First-principles data

r²SCAN+rVV10 run on Hf8Tl3Pb3B4Bi2 (P-6m2, hexagonal) finished: average surface energy γ_avg of the Wulff particle = 0.67 J/m^2, dominant facet family's share of the equilibrium crystal shape (ECS) area = 71 %, flatness of the minimum-surface-energy crystal shape = 4.53, elongation of the Wulff polyhedron = 1, particle sphericity from the Wulff construction = 0.63, formation energy at a particle size of 5 nm = -0.288 eV per atom
r2SCAN run on Nb7VO20 (Immm, orthorhombic) finished: average surface energy γ_avg of the Wulff particle = 0.62 J/m^2, dominant facet family's share of the equilibrium crystal shape (ECS) area = 77 %, flatness of the minimum-surface-energy crystal shape = 1.03, elongation of the Wulff polyhedron = 1.71, particle sphericity from the Wulff construction = 0.79, formation energy at a particle size of 5 nm = -2.746 eV per atom